Simulation summary

| crystal | symmetry | theory | result |
|---|---|---|---|
| SrCu2O2 | I41/amd | LDA | formation enthalpy -1.58 eV per atom |
| CuSiO₃·H₂O | R3̄, No. 148 | BLYP | isotropic shear modulus 37.8 GPa; tensile modulus (isotropic) 98.7 GPa; Poisson's ratio of a randomly oriented polycrystal 0.305; elastic constant C11 134 GPa; elastic constant C12 60.9 GPa; elastic constant C13 54.9 GPa |